Computed values

BiIn$_{2}$GaS$_{6}$ (P2$_{1}$/m, no. 11), Sn$_{Bi}$ center, under the most favorable growth conditions for the defect | r²SCAN+rVV10 with HSE06 band edges | energy of defect formation with the Fermi level at the gap centre: 0.45 eV
Y3Ir (Pnma), (001) surface, ending in 2 Y over Y | r²SCAN | E$_{surf}$: 1.29 J/m2
Mg$_{2}$TeSe (Cm, no. 8), Al$_{Mg}$ center, Wyckoff site 2a, x = 0.23, y = 0, z = 0.74 | r²SCAN+rVV10 with HSE06 band edges | unpaired-spin count for q = +1: 0.00 | unpaired-spin count for q = 0: 1 | unpaired-spin count for q = -1: 0.00
DyCoSn (Pnma, no. 62), (101) slab, DySn termination above Dy | r²SCAN (remark: 4f moments left out) | magnetic moment within the atomic spheres of the uppermost Co atoms: 1.64 Bohr magnetons
hexagonal La$_{2}$O$_{3}$ (P$\bar{3}$m1, no. 164), Si$_{La}$-O$_{i}$ pair | r²SCAN (remark: the host may rearrange around Si_La–O_i(-3)) | binding energy E$_{b}$ for (Si$_{La}$–O$_{i}$)[−3] formed from Si$_{La}$[−1] + O$_{i}$[−2] (isolated defects minus complex): 0.39 eV
Ca2Al2Hf2O9 (Pbcn), Li on Ca's site | r²SCAN with HSE06 band edges (remark: further charges may be stable) | (0/−1) CTL above the VBM: 1.54 eV | (0/−1) CTL below the CBM: 5.30 eV
Rb$_{2}$GeS$_{3}$ (C2/m, no. 12), v$_{Ge}$ center | r²SCAN+rVV10 with HSE06 band edges | (+2/+1) CTL above the VBM: 0.43 eV | (+2/+1) CTL below the CBM: 2.96 eV | (+1/0) CTL above the VBM: 0.83 eV | (+1/0) CTL below the CBM: 2.56 eV | (0/−2) CTL above the VBM: 2.74 eV | (0/−2) CTL below the CBM: 0.66 eV
GdTa7O19 (P-6c2), neutral Ta vacancy, site 12l at 0.03 0.33 0.16, Ta-rich | r²SCAN | E$_{f}$ (unrelaxed): 20.51 eV | change in net magnetic moment: -1 Bohr magnetons
Ag$_{2}$BeSiSe$_{4}$ (I$\bar{4}$, no. 82), self-localized electron | r²SCAN (remark: no self-trapped carrier was found) | self-trapping energy: 0.00 eV
α-Ga4GeO8 (C2/m), F on O's site, site 4i at 0.16 0 0.22 | HSE | (+1/0) CTL above the VBM: 4.23 eV | (+1/0) CTL below the CBM: 0.04 eV
LaCuS$_{2}$ (P2$_{1}$/c, no. 14), F$_{S}$ center, site multiplicity 4, Wyckoff letter e, coordinates 0.09 0.73 0.5 | HSE (remark: further charges may be stable) | (+1/0) CTL above the VBM: 2.17 eV | (+1/0) CTL below the CBM: 0.02 eV
BiB2O4F (P32), Bi vacancy, in the growth that favours it most | r²SCAN with HSE06 band edges (remark: further charges may be stable) | formation energy in the +2 charge state with the Fermi level at the valence band maximum: 2.29 eV | formation energy in the +1 charge state with the Fermi level at the valence band maximum: 3.31 eV | formation energy in the 0 charge state with the Fermi level at the valence band maximum: 4.92 eV | formation energy in the -1 charge state with the Fermi level at the valence band maximum: 6.72 eV | formation energy in the -2 charge state with the Fermi level at the valence band maximum: 8.34 eV | formation energy in the -3 charge state with the Fermi level at the valence band maximum: 10.64 eV
Ba$_{8}$RhPtAu$_{2}$ (P2/m, no. 10), (010) slab, half a plane of Ba$_{2}$Rh termination above Ba$_{2}$Au | r²SCAN | workfunction: 2.15 eV
Ba$_{3}$In$_{2}$Al$_{3}$ (P6$_{3}$/mmc, no. 194), (10$\bar{1}$1) slab, Ba (out of BaAl) termination above Al (out of BaAl) and Ba and, on the other side, Ba (out of BaAl) termination above Ba, Al (out of BaAl) and Ba | r²SCAN | averaged surface energy E$_{surf}$: 0.68 J/m2 | mean tensile surface stress averaged over in-plane directions: 0.5 N/m
Bi2FeSbO8 (Cmmm) | r²SCAN+U | volume magnetization μ$_{0M}$: 0.31 T | DOS spin polarization at E$_{F}$: 10 %
BeSnF$_{4}$ (P2$_{1}$/m, no. 11) | r²SCAN+rVV10 | theoretical E$_{g}$ (direct): 5.02 eV | theoretical E$_{g}$ (with SOC): 4.80 eV
MgAu$_{2}$F$_{8}$ (P2$_{1}$/c, no. 14), O$_{F}$ center, site 4e, (x, y, z) = (0.07, 0.1, 0.19), μ limit with the lowest defect E$_{form}$ | r²SCAN with HSE06 band edges | formation energy in the +1 charge state with the Fermi level at the valence band maximum: 2.09 eV | formation energy in the 0 charge state with the Fermi level at the valence band maximum: 2.15 eV | formation energy in the -1 charge state with the Fermi level at the valence band maximum: 5.72 eV
Zr$_{3}$Rh$_{7}$Si$_{4}$ (C2/m, no. 12), (001) slab, half a plane of Zr termination above Rh | r²SCAN | workfunction: 3.97 eV
Cu2Cd0.75Fe0.25GeSe4 (I-42m), random alloy | r²SCAN | mixing energy: 2.0 meV per atom | solid-solution interaction parameter W: 0.083 eV per shared site | volumetric mass density: 5.61 g/cc | unit-cell volume increase over the Vegard value: 0.0 %
GaN (P63mc), As migration by the interstitial mechanism, wurtzite, charge -1 | HSE (remark: In r2SCAN a form with the displaced host atom further from the guest, or the host further rearranged, lies up to 0.3 eV below the lowest compact form) | migration barrier within the (0 0 1) plane: 1.95 eV
Mg2ZnSeS2 (Cmc21), Se vacancy | HSE | (+2/0) CTL above the VBM: 2.09 eV | (+2/0) CTL below the CBM: 1.72 eV | (0/−1) CTL above the VBM: 3.67 eV | (0/−1) CTL below the CBM: 0.14 eV | (−1/−2) CTL above the VBM: 3.78 eV | (−1/−2) CTL below the CBM: 0.04 eV
Ga$_{2}$GeSe (I$\bar{4}$2d, no. 122), Ge$_{i}$ center | HSE | (+2/+1) CTL above the VBM: 0.78 eV | (+2/+1) CTL below the CBM: 0.42 eV | (+1/0) CTL above the VBM: 0.80 eV | (+1/0) CTL below the CBM: 0.40 eV | (0/−2) CTL above the VBM: 1.06 eV | (0/−2) CTL below the CBM: 0.14 eV
Ni2MnGa (Fm-3m), (100) surface, ending in half a plane of MnGa over 2 Ni | r²SCAN | workfunction: 3.99 eV
Bi$_{2}$Ru$_{2}$O$_{7}$ pyrochlore, v$_{O}$ migration, path: the easiest | r²SCAN on a learned potential's paths | migration energy: 3.20 eV